First-principles data

When lithium-doped ZnO with a dopant concentration of 10^17 cm⁻³, annealed at 950 °C after growth at 1300 °C, an anion share of 0.95 and a hydrogen partial pressure of 10^0 bar is calculated with HSE (33% exact exchange) defect energies in mass-action equations (remark: hydrogen from H2 or its compound with the anion, whichever gives it the lower chemical potential), the Fermi level position at 300 K is 0.468 eV, the log10 of the solubility limit in cm⁻³ is 20.74 and the supersaturation of the dopant is -1.06 eV.

We ran our DFT code (r²SCAN) on GaN, doped with 10^15.8 cm⁻³ Mg, grown at 1250 °C with anion share 0.9 and 10^−2 bar of hydrogen, annealed at 800 °C (remark: hydrogen from H2 or its compound with the anion, whichever gives it the lower chemical potential) and found that its Fermi level position at 300 K is 0.259 eV and its acceptor ionization energy is 0.218 eV.

When gallium-doped GeO2 with a dopant concentration of 10^19.3 cm⁻³, annealed at 375 °C after growth at 1300 °C, an anion share of 1 and a hydrogen partial pressure of 10^−0.5 bar is calculated with our DFT code (r²SCAN) (remark: hydrogen from H2 or its compound with the anion, whichever gives it the lower chemical potential), the Fermi level position at 300 K is 0.0544 eV, the acceptor ionization energy is 0.112 eV, the decimal logarithm of the compensation charge density in cm⁻³ is 12.71, the log10 of the solubility limit in cm⁻³ is 20.78 and the supersaturation of the dopant is -0.997 eV.

We ran our DFT code (r²SCAN) on AlN, doped with 10^16 cm⁻³ Mg, grown at 1100 °C with anion share 1 and 10^−1 bar of hydrogen (remark: hydrogen from H2 or its compound with the anion, whichever gives it the lower chemical potential) and found that its Fermi level position at 300 K is 0.282 eV, its log10 of the solubility limit in cm⁻³ is 18.46 and its supersaturation of the dopant is -1.32 eV.

When (Ga, Si) co-doped GeO2–45% SnO2 (10^15.9 cm⁻³ Ga, 10^16 cm⁻³ Si) grown at 900 °C and anion share 1 is calculated with VASP (PBEsol), the Fermi level position at 300 K is 0.224 eV, the acceptor ionization energy is 0.128 eV, the log10 of the solubility limit in cm⁻³ is 20.16 and the supersaturation of the dopant is -0.525 eV.